| compound | space group | system | functional | remark | result |
|---|---|---|---|---|---|
| InGaP2 | P3m1 | -0.8% uniaxial strain along [0001] | DFT-LDA | - | E_strained − E_unstrained 0.717 meV/atom; axial stress under uniaxial loading (tensile positive) -1.234 GPa |
| Cd4Hg2SeTe5 | P3m1 | +2.4% biaxial strain in the (0001) plane, other dimensions held | Stillinger-Weber (force field) | - | E_strained − E_unstrained 11.73 meV/atom; ⟨σ_∥⟩ (tension positive) 2.288 GPa |
| tetragonal BST50 (BaSrTi2O6) | P4/mmm | -1.5% biaxial strain in the (110) plane | MACE-MPA-0+D3(BJ) (machine-learned potential) | - | E_strained − E_unstrained 6.798 meV/atom; ⟨σ_∥⟩ (tension positive) -5.988 GPa |
| trigonal Ag5CuSn6 | P-3m1 | -1% biaxial strain in the (0001) plane | DFT-LDA | doubtful | E_strained − E_unstrained 2.396 meV/atom |
| Pb2SnTiO6 | I4/m | -2% biaxial strain in the (100) plane | DFT (PBE) | - | E_strained − E_unstrained 10.04 meV/atom; ⟨σ_∥⟩ (tension positive) -6.058 GPa |
| RbAlSiO4 | P63 | +3% uniaxial strain along [11-20] | DFT (PBE) | - | E_strained − E_unstrained 3.751 meV/atom; axial stress under uniaxial loading (tensile positive) 2.776 GPa |
| rhombohedral Al2MgS2Se2 | R-3m | -0.8% biaxial strain in the (0001) plane | MACE-MPA-0+D3(BJ) (machine-learned potential) | - | E_strained − E_unstrained 1.084 meV/atom; ⟨σ_∥⟩ (tension positive) -0.990 GPa |
| hcp Hf | P63/mmc | +1% uniaxial strain along [11-20] | PET-OMAD-S (machine-learned potential) | - | E_strained − E_unstrained 0.781 meV/atom; axial stress under uniaxial loading (tensile positive) 1.155 GPa |
| ZrSnS3Se | P3m1 | -0.75% biaxial strain in the (0001) plane | PET-MAD-S 1.6+D3(BJ) (machine-learned potential) | - | E_strained − E_unstrained 1.317 meV/atom; ⟨σ_∥⟩ (tension positive) -1.177 GPa |
| monoclinic ordered MgS0.25Se0.75 | Pm | -3.6% uniaxial strain along [001], other dimensions held | SevenNet-0 (machine-learned potential) | - | E_strained − E_unstrained 7.844 meV/atom; axial stress under uniaxial loading (tensile positive) -2.699 GPa |
| monoclinic As3Ga2In2Sb | Pm | +3% biaxial strain in the (001) plane | DFT (PBEsol) | - | E_strained − E_unstrained 16.20 meV/atom; ⟨σ_∥⟩ (tension positive) 3.090 GPa |
| tetragonal GeHg2Se4 | I-4 | +1.5% biaxial strain in the (100) plane, other dimensions held | CHGNet 0.3.0+D3(BJ) (machine-learned potential) | - | E_strained − E_unstrained 2.472 meV/atom; ⟨σ_∥⟩ (tension positive) 0.899 GPa |
| cubic Mg3MnO4 | Pm-3m | +1% biaxial strain in the (001) plane | rigid-ion Morse (force field) | - | E_strained − E_unstrained 1.794 meV/atom; ⟨σ_∥⟩ (tension positive) 2.839 GPa |
| Ga5P3As2 | R3m | +1% uniaxial strain along [0001], other dimensions held | DFT (PBEsol) | - | E_strained − E_unstrained 0.920 meV/atom; axial stress under uniaxial loading (tensile positive) 1.589 GPa |
| η2-AlCu | - | -1.2% biaxial strain in the (001) plane | PET-OMat-S (machine-learned potential) | - | E_strained − E_unstrained 2.684 meV/atom; ⟨σ_∥⟩ (tension positive) -2.605 GPa |
| monoclinic Hg6S2SeTe3 | Cm | +2% biaxial strain in the (001) plane | DFT-LDA | - | E_strained − E_unstrained 4.211 meV/atom; ⟨σ_∥⟩ (tension positive) 1.140 GPa |